First-principles data

crystal	symmetry	theory	result	lab value
Cu2CdO4	I41/a	HSE	calculated minimum direct band gap 1.76 eV	-
CaTi2O4 (calcium titanium oxide)	Cmcm	HSE	calculated minimum direct band gap 2.02 eV; density 4.33 g/cm3; decomposition energy (negative if stable) -43 meV per atom	-
wurtzite ZnO	P63mc	HSE	calculated minimum direct band gap 2.55 eV	band gap 3.2 eV (300 K)
Ba3SnS5 (barium tin sulfide)	I4/mcm	HSE	calculated minimum direct band gap 2.71 eV; calculated band gap including spin-orbit coupling 2.71 eV	-
NaCa3CoO6 (sodium calcium cobalt oxide)	R-3c	HSE	calculated minimum direct band gap 1.91 eV	-
KInMo3O8 (potassium indium molybdenum oxide)	P63mc	HSE	calculated minimum direct band gap 1.84 eV	-
MgBeSe2	I-42d	HSE	calculated minimum direct band gap 3.65 eV	-
thortveitite-type Sc2Ge2O7	C2/m	r²SCAN	calculated minimum direct band gap 5.17 eV	-
HfTi2O6 (hafnium titanium oxide)	P-31m	HSE	calculated minimum direct band gap 4.53 eV; calculated band gap including spin-orbit coupling 4.25 eV	-
NaLuF4	P3	HSE	calculated minimum direct band gap 9.80 eV	-
NaTeO3	P21/c	HSE	calculated minimum direct band gap 2.43 eV; calculated band gap including spin-orbit coupling 1.53 eV	-
Bi4GeTe7	P-3m1	r2SCAN+rVV10	calculated minimum direct band gap 0.79 eV	band gap 0.22 eV (0 K)